AlAsOZn (Pca21, orthorhombic); AK13; electron band mass: 0.24 m_e
Ba3SrAg4Te6 (Cm); GGA-PBEsol; electron band mass: 0.38 m_e
InNa2O4Y (P2/m, monoclinic); WC; electron band mass: 0.31 m_e
K2AgIrH6 (P-3m1); GGA-PBEsol; electron band mass: 0.67 m_e
ZnMoO4 (I41/a); SG4; electron band mass: 1.01 m_e
Ag2BaSSe3Si (Cm, monoclinic); GGA-PBEsol; electron band mass: 0.16 m_e
CsScTe2 (C2/c, monoclinic); GGA-PBEsol; electron band mass: 1.66 m_e
InPt2SbTi2 (I-42d, tetragonal); r²SCAN (remark: doubtful); electron band mass: 0.73 m_e
Mg3S4Se2Zn3 (P3m1, trigonal); GGA-PBEsol; electron band mass: 0.18 m_e
ClHNa2O (P21/m, monoclinic); mTASK; electron band mass: 0.52 m_e
Au2SiTe4Zn (I-4, tetragonal); HSE; electron band mass: 0.06 m_e
InGaMo2O8 (P-3m1); TM; electron band mass: 2.27 m_e
S5Se3Sn3Zr (R3m, rhombohedral); r²SCAN; electron band mass: 0.42 m_e
Ge3S8Sn (P1, triclinic); GGA-PBEsol (remark: doubtful); electron band mass: 1.03 m_e
BiLi2Te4Y (P2/m, monoclinic); r²SCAN (remark: doubtful); electron band mass: 0.28 m_e
AlInO6W (P312, trigonal); r2SCAN-L; electron band mass: 1.09 m_e
AsInO8SbY (I-4m2, tetragonal); AM05; electron band mass: 0.30 m_e
Br6MgTh (P-31m, trigonal); r2SCAN+D3(BJ) (remark: doubtful); electron band mass: 5.18 m_e
Al2Ga2GeSb2Te (C2, monoclinic); r²SCAN; electron band mass: 0.16 m_e
AlCaNO (Pmc21, orthorhombic); GGA-PBEsol; electron band mass: 0.35 m_e
BiLaO2Se (I4mm, tetragonal); GGA-PBEsol; electron band mass: 0.23 m_e
BaCa2S8Sr (P2, monoclinic); GGA-PBEsol; electron band mass: 0.61 m_e
C4Si3Zr (Amm2, orthorhombic); GFN1-xTB (tight binding); electron band mass: 1.75 m_e
SnSb4Se7 (P-3m1); TASK; electron band mass: 0.22 m_e